HfZrGe2SbTe [P4/nmm, #129] by r2SCAN+rVV10 → atomic volume 21.6 Å³ per atom
Y2OsI2 [R-3m], (0001) surface by r2SCAN+rVV10 → electron work function 4.87 eV
majindeite (Mg2Mo3O8), (11-20) facet by r2SCAN+U+rVV10 → surface energy σ 1.70 J/m²
Ca2DyTaO6 [Pc, #7] by r²SCAN → atomic volume 13.0 Å³ per atom